r2SCAN run on In (I4/mmm), body-centred tetragonal structure, in tension along [001], other stresses relaxed (remark: in r2SCAN the structure is unstable, or nearly so, even before it's strained) finished: min. In-In distance at max. stress (neighbors defined at zero strain) = 3 Å, longest In–In bond length at peak stress (bonds as defined in the unstrained crystal) = 4.12 Å